ωB97M-V//ωB97X-D3(BJ) predicts that the reactant complex of the gas-phase ligand exchange AlH(CH3)2 + Al(N(CH3)2)3 → AlH(N(CH3)2)(CH3) + Al(N(CH3)2)2(CH3) (singlet) (remark: not checked against measurements) has a relative enthalpy ΔH at 298 K (isolated reactants taken as zero) of -170.4 kJ/mol.
PW6B95-D3(BJ)//ωB97X-D3(BJ) predicts that an intermediate of the gas-phase ligand exchange Ti(N(CH3)2)4 + SiH2I2 → Ti(N(CH3)2)3I + SiH2IN(CH3)2 (singlet, with both the old and the new bonds) (remark: not checked against measurements) has a relative enthalpy ΔH at 298 K (isolated reactants taken as zero) of -33.6 kJ/mol.